Computed values

* WSSe (space group Pm), sheet, 4 layers: r²SCAN+D3(BJ) electron band mass 0.46 m_e
* Ta4Nb3V (space group No. 123), neutral antisite Nb on the vanadium sublattice (Nb_V), supercell size: 32 atoms: r²SCAN+D3(BJ) electronic density of states near the Fermi level (within about 0.4 eV) 1.335 states/eV per atom
* La3Pt4Zn4 (space group No. 12), neutral La monovacancy (V_La) (12-fold site), 33-atom supercell, elemental reference states: HSE06 (remark: doubtful: it includes the strain energy of another functional's geometry) formation enthalpy 3.24 eV
* MnFe2PdNi2 (space group No. 123), (110) surface plane, 3.7 Å thick film: r2SCAN surface energy 2.01 J m-2
* CdZn2SeTe2 (space group No. 8): r2SCAN length of lattice vector a 14.33 Å, length of lattice vector b 4.304 Å, lattice parameter c 6.111 Å
* Ga2AlAsP2 (space group No. 20): PBEsol calculated bandgap 1.36 eV
* TaNb9 (space group No. 123), (101) surface plane, 12.8 Å thick film: rMS-RPBEl electronic density of states near the Fermi level (within about 0.2 eV) 1.151 states/eV per atom
* Sc2VO5 (space group No. 82), substitutional Ta impurity at the vanadium site (Ta_V) (4-fold site), 1 of 5 replaced: r2SCAN total magnetic moment per cell 5 Bohr magnetons, max. atomic spin moment ms 1.015 Bohr magnetons
* LaAs2 (space group No. 14), (001) surface plane, 10.2 Å thick film: r2SCAN valence band maximum below the vacuum level 3.65 eV
* Y2TaBiO8 (space group I-4m2): HSE06 (remark: doubtful) hole conductivity effective mass (directional harmonic mean) 2.050 m_e
* Ti3SnC (space group Pm-3m): PBEsol electronic density of states near the Fermi level (within about 0.4 eV) 1.123 states/eV per atom, arithmetic mean of the Voigt and Reuss shear moduli 43.06 GPa, isotropic Young's modulus in the Voigt–Reuss–Hill (VRH) scheme 118.7 GPa, elastic tensor component C11 218.1 GPa, elastic tensor component C12 134.2 GPa, elastic tensor component C44 43.82 GPa
* Hf2Mn3Ge (space group No. 194): r2SCAN electronic density of states near the Fermi level (within about 0.4 eV) 0.759 states/eV per atom, spin polarisation of the electronic states near the Fermi level -37.15 %, max. atomic spin moment ms 3.150 Bohr magnetons
* UAsSb (space group No. 129), neutral Sb monovacancy (V_Sb), supercell size: 24 atoms: SOGGA11 electronic density of states near the Fermi level (within about 0.4 eV) 1.989 states/eV per atom, max. atomic spin moment ms 1.653 Bohr magnetons
* NbWMo2Te8 (space group No. 187): HSE06 electronic density of states near the Fermi level (within about 0.4 eV) 0.237 states/eV per atom
* Ta5Pt (space group No. 65), (100) surface plane, 10.0 Å thick film: rMS-RPBEl calculated bandgap 0.00 eV
* SnZrCl6 (space group No. 148), substitutional Cu impurity at the Sn site (Cu_Sn), 1 of 4 replaced: HSE06 total magnetic moment per cell 1 Bohr magnetons, max. atomic spin moment ms 0.665 Bohr magnetons